First-principles data

Formula	Symmetry	System	measured	Theory	Remark	Result
Zn$_{3}$Fe$_{2}$Al$_{4}$Te$_{12}$	#121	-	-	HSE06	-	calculated minimum direct energy gap 1.33 eV; bandgap calculated with spin–orbit coupling (SOC) 1.18 eV
MnBe$_{3}$	#139	-	-	r2SCAN	the magnetic order is undecided	maximum local magnetic moment 1.01 Bohr magnetons; saturation magnetization 0.08 T; magnitude of the spin polarization at the Fermi level 51 %; E(lowest non-FM order) − E(FM) -0.2 meV per magnetic atom
CoCrN$_{2}$	#115	-	-	PBEsol	-	mean atomic volume 9.6 Å^3/atom
Ti4MoNi3	P4/mmm	-	-	r2SCAN	-	crystal density 6.91 g/cc; E$_{compound}$ − E$_{competing}$ phases 20 meV/atom; cohesion energy 5.11 eV/atom; Fermi-level density of states 0.93 per eV per atom
Cs$_{2}$NiFeO$_{4}$	#17	-	-	derived from the RPA on the spins' coupling (on r2SCAN+U's orbitals)	-	RPA stabilisation of the most favourable antiparallel state with respect to the ferromagnet 346 meV per magnetic atom
HfRu$_{2}$Te$_{6}$	#166	-	-	r2SCAN+rVV10	-	crystal density 7.70 g/cc; E$_{compound}$ − E$_{competing}$ phases 237 meV/atom; cohesion energy 4.26 eV/atom; Fermi-level density of states 0.76 per eV per atom
iodic anhydride (001)	#14	-	-	r2SCAN	-	specific surface energy 0.22 J m-2
magnesium selenide	#82	without spin polarization	MgSe (phase not stated): density 4.268 g/cm³, cohesive energy 662 kJ/mol (heats of formation)	r2SCAN	-	crystal density 2.97 g/cc; cohesion energy 3.39 eV/atom
TiMnH	#129	-	-	r2SCAN	-	G 69 GPa; elastic modulus 167 GPa
MnSnAs$_{2}$	#122	-	-	HSE06	-	calculated band gap 1.54 eV
Co$_{3}$Zn$_{3}$Ge$_{4}$	#229	-	-	r2SCAN	the magnetic order is undecided	magnetic moment per atom 0.01 μB per atom
LiCo$_{3}$Ni$_{4}$H$_{2}$ (0001)	#164	-	-	r2SCAN	-	WF 3.16 eV
La$_{3}$TiO$_{6}$	#11	-	-	r2SCAN+U	-	mean atomic volume 14.6 Å^3/atom
LiSrP	#62	-	-	r2SCAN	-	magnetic moment per atom 0.00 μB per atom
CrWF6	P21/m	(100) surface	-	r2SCAN+U	-	specific surface energy 0.66 J m-2
beryllium phosphorus nitride	#122	-	-	HSE06	-	calculated minimum direct energy gap 5.29 eV; crystal density 3.56 g/cc; E$_{compound}$ − E$_{competing}$ phases 133 meV/atom
HfZrWAu	P4/nmm	-	-	r2SCAN	-	calculated band gap 0.00 eV
Sc2Ti3IrO12	P321	-	-	r2SCAN+U	the magnetic order is undecided	magnetic moment per atom 0.06 μB per atom
CoGe2	Fm-3m	-	CoGe2 (face-centered orthorhombic): density 7.5 g/cm³	r2SCAN	-	crystal density 7.72 g/cc; cohesion energy 4.17 eV/atom; Fermi-level density of states 0.415 per eV per atom
Zr3NbRu4B8	Pm	-	-	r2SCAN	-	magnetic moment per atom 0.00 μB per atom
Cu$_{4}$OI$_{2}$	#5	-	-	r2SCAN+rVV10	-	mean atomic volume 20.8 Å^3/atom
Ga$_{2}$SiO$_{5}$	#2	-	-	r2SCAN+rVV10	-	enthalpy of formation -2.48 eV/atom
Ta3N4	I-43d	-	-	r2SCAN	-	crystal density 14.45 g/cc; E$_{compound}$ − E$_{competing}$ phases 484 meV/atom; cohesion energy 6.97 eV/atom; Fermi-level density of states 0.78 per eV per atom
ZrAsF	#5	-	-	r2SCAN+rVV10	-	mean atomic volume 17.4 Å^3/atom